Calculated properties

Task: estimate the PBE+D3(BJ) result for CuAlCl4 in Cmmm.
Answer: average electron effective mass 0.41 m₀

Task: estimate the PBEsol result for Al2PAs in Pmn21.
Answer: average volume per atom 21.6 Å³ per atom